Simulation summary

| Formula | Case | Functional | Remark | Core-level F 1s binding-energy shift (relative to F bonded to W in gaseous WF6, after adding the adsorbate-free surface's work function) [eV] |
|---|---|---|---|---|
| bare CoSi2(111), ending in a Si-Co-Si trilayer | F atom (in F5W; bonded to W; one of 3 alike) of reacted WF6 (split into F5W (on Co and Si) and F (on Si)), coverage 0.91 per nm² | PBEsol ΔSCF on r2SCAN+rVV10 geometries | not checked against measurements; other products may be lower | -3.13 |